First-principles data

bare Mo(110) surface, reaction [C5H7O2]* + Hf(NMe2)4 → NMe2* + [C5H7O2]Hf(NMe2)3* (Hf(NMe2)4 = tetrakis(dimethylamido)hafnium) at a full inhibitor layer of acetylacetone (enol) (bound by Hacac → C5H7O2* + ½ H2; 3.3 per nm²), less one molecule per cell,, 1.54 nm² cell, gas at 10 Pa by transition-state theory on r²SCAN+rVV10 (remark: not checked against measurements; the product can fall back, so it assumes a further step that takes 1 s; the reference layer relaxed to a lower form; with estimated vibrations) -> base-10 logarithm of the per-site net rate in s⁻¹ at 150 °C, assuming no competing reactions -15.1, base-10 logarithm of the per-site net rate in s⁻¹ at 250 °C, assuming no competing reactions -15.9, base-10 logarithm of the per-site net rate in s⁻¹ at 350 °C, assuming no competing reactions -16.4
EtCpH adsorbed on Ni/Si-terminated NiSi(111), EtCpH: 1-ethylcyclopentadiene by optB88-vdW//rev-vdW-DF2 (remark: the same calculation in rev-vdW-DF2 missed its lab check on binding energies) -> free energy of adsorption with harmonic vibrational contributions at 200 °C and 10 Pa -0.50 eV, free energy of adsorption with harmonic vibrational contributions at 300 °C and 10 Pa -0.19 eV, free energy of adsorption with harmonic vibrational contributions at 400 °C and 10 Pa 0.12 eV
sandwich of non-crystalline Al<sub>2</sub>O<sub>3</sub> between molybdenum (110) slabs enriched in oxygen by 6.2 atoms per nm², Al atom (bonded to 4 O at 1.77 to 1.82 Å; 2.1 Å from the defect's centre; 2.5 Å into the amorphous Al2O3 from the electrode's outer plane) at an O vacancy (3.9 Å into the amorphous Al2O3 from the electrode's outer plane) in a stack by r²SCAN ΔSCF (remark: atoms' shifts narrowly missed their lab check; one small model of the interface; the stack has a lower, rebuilt form; includes a wider rearrangement of the stack; the shift's zero is unsure by a few tenths of an eV; the frozen core made Al's shifts 12% off in test molecules) -> Al 2p core-level shift relative to the mean binding energy 3 to 5.5 Å from the metal in defect-free amorphous Al<sub>2</sub>O<sub>3</sub> -0.59 eV
LaMgSi<sub>2</sub> (space group I4<sub>1</sub>/amd), r2SCAN structure by HSE06 -> ρ₀λ product along a (constant mean free path approximation) 27.0 ×10⁻¹⁶ Ω m², product of bulk resistivity and electron mean free path for current along c, with constant mean free path 56.6 ×10⁻¹⁶ Ω m², resistivity-mean free path product ρλ in the constant-λ approximation (from the orientationally averaged conductivity) 32.7 ×10⁻¹⁶ Ω m²
Al<sub>3</sub>Ti (space group I4/mmm), unsupported (112) film with a thickness of 0.46 nm, made, D022 structure, 2 atomic layers by PBEsol on rescaled r²SCAN geometries (remark: this method missed its lab check on elements' work functions) -> work function 4.24 eV
otherwise H-terminated Si(001)-(2×1), reaction Si2H5* → SiH* + SiH4(g) (elimination from an adsorbed fragment; the group's SiH3 leaves with one of its own H atoms) at the two atoms of one dimer (Ge-Si2H5 and Ge-H), 2.36 nm² cell by transition-state theory on HSE06-D3(BJ)//r²SCAN+rVV10 (remark: not checked against measurements; the products lie above the transition state) -> common logarithm of the rate constant in s⁻¹ for going from the path's initial state over the barrier at 400 °C -0.2, common logarithm of the rate constant in s⁻¹ for going from the path's initial state over the barrier at 600 °C 3.0, common logarithm of the rate constant in s⁻¹ for going from the path's initial state over the barrier at 800 °C 5.0, common logarithm of the rate constant in s⁻¹ for going from the path's initial state over the barrier at 1000 °C 6.4
breakdown of Al(CH<sub>3</sub>)F<sub>2</sub> already adsorbed on Al/Ni-terminated NiAl(110) into AlF<sub>2</sub>* and CH<sub>3</sub>* by harmonic transition-state theory on rev-vdW-DF2 (remark: this method missed its lab check on barriers) -> log10 of the forward rate constant in s⁻¹ at 200 °C 3.7, log10 of the forward rate constant in s⁻¹ at 300 °C 5.3, log10 of the forward rate constant in s⁻¹ at 400 °C 6.5, log10 of the site-normalized backward rate constant in s⁻¹ at unit coverages, 300 °C 10.9, log10 γ at 300 °C, γ = reaction probability per gas-surface collision 0.0
gas-phase dissociative electron attachment e⁻ + GaMe2(O2CH) → GaMe2 + O2CH⁻ by CCSD(T)//ωB97X-D3(BJ) (remark: not checked against measurements) -> reaction threshold energy from thermochemistry at 0 K 1.72 eV